Sc6Sb3As2Te (C2/m), 121Sb Mössbauer spectrum; r²SCAN; average Mössbauer isomer shift (IS) referenced to InSb 1.33 mm/s
PaSb2 (protactinium diantimonide) (P4/nmm), 121Sb Mössbauer spectrum; r2SCAN+rVV10; average Mössbauer isomer shift (IS) referenced to InSb 0.19 mm/s
Ca2GaPd4Sb3 (P-4m2), 121Sb Mössbauer spectrum; r²SCAN; average Mössbauer isomer shift (IS) referenced to InSb 1.39 mm/s
BaRh2Sb2 (P4/nmm), 121Sb Mössbauer spectrum; r²SCAN; average Mössbauer isomer shift (IS) referenced to InSb 1.13 mm/s
Ba2CuNiSb2 (P-6m2), 121Sb Mössbauer spectrum; r2SCAN+rVV10; average Mössbauer isomer shift (IS) referenced to InSb 1.63 mm/s
RbKPb2Sb2 (P3m1), 121Sb Mössbauer spectrum; r2SCAN+rVV10; average Mössbauer isomer shift (IS) referenced to InSb -0.40 mm/s
Rh4Sb3Sn (Pm), 121Sb Mössbauer spectrum; r²SCAN; average Mössbauer isomer shift (IS) referenced to InSb 1.19 mm/s
Ba2PdAu3Sb4 (P-4m2), 121Sb Mössbauer spectrum; r2SCAN+rVV10; average Mössbauer isomer shift (IS) referenced to InSb -0.66 mm/s
Ir2Sb2ScV (Pmn2_1), 121Sb Mössbauer spectrum; r²SCAN; average Mössbauer isomer shift (IS) referenced to InSb 2.68 mm/s
AuSb3 (Cmmm), 121Sb Mössbauer spectrum; r2SCAN+rVV10; average Mössbauer isomer shift (IS) referenced to InSb -2.13 mm/s
O10PSb5 (P2_12_12_1), 121Sb Mössbauer spectrum; r²SCAN; average Mössbauer isomer shift (IS) referenced to InSb -4.56 mm/s
AsSb4Y5 (I4/mmm), 121Sb Mössbauer spectrum; r2SCAN+rVV10; average Mössbauer isomer shift (IS) referenced to InSb 1.45 mm/s
OSb2Se2 (Cmc2_1), 121Sb Mössbauer spectrum; r²SCAN; average Mössbauer isomer shift (IS) referenced to InSb -7.03 mm/s
InSb4Te7 (P-3m1), 121Sb Mössbauer spectrum; r2SCAN+rVV10; average Mössbauer isomer shift (IS) referenced to InSb -6.01 mm/s
Ca3La2Sb3O14 (C2/m), 121Sb Mössbauer spectrum; r²SCAN; average Mössbauer isomer shift (IS) referenced to InSb 8.14 mm/s
Fe2Mn4Sb3 (P-4m2), 121Sb Mössbauer spectrum; r²SCAN; average Mössbauer isomer shift (IS) referenced to InSb 1.72 mm/s